Computed values

Crystal	Space group	System	Theory	Remark	Result
clean CaO(100) surface	-	reaction Ca* + AlCl3(g) → [1 Al in Ca's place, with 1 Cl adsorbed]* + CaCl2(g) at a top Ca atom (originally bonded to 5 O), 1.37 nm² cell	rev-vdW-DF2//r²SCAN+rVV10	not checked against measurements	reaction energy of the conversion -0.85 eV
wurtzite AlN doped with 4.17% Fe on the cation sites	-	stress-free, one quasi-random Al46Fe2N48 cell, single domain	r²SCAN	not checked against measurements	elastic constant C11 399 GPa; elastic constant C12 138 GPa; elastic constant C13 108 GPa; elastic constant C33 377 GPa; elastic constant C44 119 GPa
the intermediate in the aqueous cleavage of the P-O bond of PO(OH)2-OSi(OH)3 (a cluster model of phosphosilicate glass) by F⁻	-	3 further explicit waters, etchant at 1 mol/L, associative path; at this point: adduct	B3LYP-D4/C-PCM	-	P-O distance (bond to the leaving group) 1.702 Å; P-F distance (new bond) 1.784 Å; angle between the new bond and the bond to the leaving group 170 degrees
low-density non-crystalline InGaZnO4 (mass density 5.53 g/cm³)	-	In atom (bonded to 5 O; to 6 O without the defect; 2.58 Å from the defect) at interstitial H (charge -1; as a hydroxyl; nearest metals Zn at 2.3 Å, In at 2.6 Å, Zn at 2.9 Å, In at 2.9 Å and Ga at 2.9 Å)	LAK on r²SCAN geometries	such values missed their lab check, which had only other elements; a learned potential made the glass; metals trap two of the electrons, and in HSE06 such forms are almost never as stable as charge +1	quadrupole coupling C_Q of ¹¹⁵In 141 MHz
the reaction COOH* → CO2* + H* on Al-terminated Al3Ti(110)	-	-	rev-vdW-DF2	not checked against measurements	reaction energy (each species adsorbed separately) -0.42 eV
β-Si3N4	P63/m, #176	Mg on the Si site, charge 0, spin 1, about Cs symmetry, nucleus: Mg with 4 N at 1.91 to 2.02 Å, part of the defect, 1.98 Å from the atom with the most spin	r²SCAN on HSE06 geometries	the isotropic part lacks core polarization	isotropic ²⁵Mg hyperfine coupling a 2.68 MHz; axial ²⁵Mg hyperfine coupling b (A∥ = a + 2b) -0.04 MHz
amorphous indium-gallium oxide (1:2 In:Ga)	-	In atom (bonded to 6 O at 2.09 to 2.49 Å), defect-free, quenched sample 1	r²SCAN with semicore states	such values missed their lab check, which had only other elements; a learned potential made the glass	quadrupole coupling C_Q of ¹¹⁵In -303 MHz
amorphous Ga-Zn oxide (Ga:Zn = 1:2)	-	O atom (neighbours Ga at 1.83 Å (which has 4 O), Ga at 1.83 Å (4 O), Ga at 2.08 Å (5 O)), defect-free, quenched sample 1	LAK ΔSCF on r²SCAN geometries	not checked against measurements; a learned potential made the glass	core-level O 1s binding-energy shift (relative to its element's mean in the defect-free film) 0.27 eV